Computed values

Formula	System	Theory	Remark	IR intensity per cell summed over both in-plane directions [km/mol]
hydroxylated (101) face of α-cristobalite SiO2 with 4.9 OH nm⁻² present as single silanols	band of the O-H stretch of weakly hydrogen-bonded OH bonded to Si and Zn (one mode per cell) at the reacting site after the step Zn-O-H* + Hf(NMe2)4 → Zn-O-Hf(NMe2)3* + HNMe2 (earlier: ZnMe2 binds at O-H and loses Me as CH4, then H2O replaces the grafted group's Me with OH, releasing CH4), 1.6 nm² supercell	DFT (PBEsol)	not checked against measurements; the product may have lower forms; rough, from few k-points	640